Calculated properties

orthorhombic Hf1 Ni1 Si3 Zr1 (Amm2)
functional: MACE-MPA-0 (machine-learned potential)
remark: without LO-TO splitting
highest phonon wavenumber at q = 0 (without LO–TO splitting): 326 cm^-1

MgHf3N4 (Pm-3m), +2.4% shear strain between [001] and [110]
functional: HSE
remark: without LO-TO splitting
highest phonon wavenumber at q = 0 (without LO–TO splitting): 561 cm^-1